Computed values

PBEsol run on CsMnSb (P4/nmm), Bi substituting for Sb, 1 in 8 finished: unit cell dimension a = 4.593 angstrom, c lattice constant = 9.097 angstrom, average bond length at the dopant site (4 nearest neighbors) = 2.800 angstrom, ΔV_atom/V_atom = 0.716 %
r²SCAN+D3(BJ) run on WMoS2Te2 (Cm) finished: unit cell dimension a = 14.03 angstrom, lattice parameter b = 3.342 angstrom, c lattice constant = 5.782 angstrom
r²SCAN run on GeSi2O6 (C2) finished: unit cell dimension a = 8.644 angstrom, lattice parameter b = 4.899 angstrom, c lattice constant = 5.488 angstrom, β (conventional cell) = 90.53 degrees
r²SCAN run on hcp Zn (P63/mmc), Cd_Zn, substitution level 1/36 finished: unit cell dimension a = 2.718 angstrom, c lattice constant = 4.470 angstrom, average bond length at the dopant site (12 nearest neighbors) = 2.782 angstrom